Computed values

Ti-for-Si substitution at the CoSi2(111)/3C-SiC(111) coincidence-lattice interface with Si/Si terminations, most stable site, one solute atom per 1.10 nm², matched at 9:13 surface cells, rotated by 13.9°, SiC strained by 1.5% and 1.5%; r²SCAN (remark: an idealized interface, with no sites tried inside the SiC); distance between the titanium solute and its closest cobalt neighbor: 2.38 Å; distance between the titanium solute and its closest silicon neighbor: 2.60 Å; net Bader charge of the Ti solute: 1.42 e; Voronoi volume of the Ti solute: 13.9 Å3
AlN, oxygen dopant on a nitrogen site neighboring a gallium dopant on an aluminum site, charge 0, spin 1/2, about Cs symmetry, nucleus: Ga with 3 N at 1.96 to 1.97 Å, part of the defect and with the most spin; DD-PBE0 on HSE06 geometries (remark: this charge is never the stable one); CQ(⁶⁹Ga): 17.2 MHz; atomic spin population (Voronoi partitioning): 0.388 electrons
a-GaZnO (Ga:Zn = 1:1), Ga atom (bonded to 5 O; 3.93 Å from the defect) at an O vacancy (charge +2; the missing O was bonded to 2 Ga and 1 Zn; nearest metals Ga at 2.7 Å, Ga at 3.2 Å, Ga at 3.3 Å, Zn at 3.4 Å and Ga at 3.5 Å); r²SCAN (remark: such values missed their lab check; a learned potential made the glass; includes a lasting rearrangement of the glass); nuclear quadrupole coupling constant C_Q of ⁷¹Ga: 18.2 MHz; asymmetry parameter of the nuclear quadrupole interaction: 0.21
clean β-Si3N4(0001) slab, C atom (bonded to 2 H, C and Al, and to Si of the surface) of intact adsorbed AlEt3, coverage 0.67 per nm²; r²SCAN ΔSCF on r²SCAN+rVV10 geometries (remark: not checked against measurements; the surface is metastable, as it has a lower form; at best metastable, as a reacted form is lower); C 1s binding energy shift relative to C bonded to 2 H, C and Al in gas-phase triethylaluminum: 1.14 eV; initial-state C 1s CLS referenced to C bonded to 2 H, C and Al in AlEt3 vapor: 2.49 eV; final-state relaxation contribution to the C 1s XPS shift relative to C bonded to 2 H, C and Al in the gas-phase AlEt3 molecule: -1.35 eV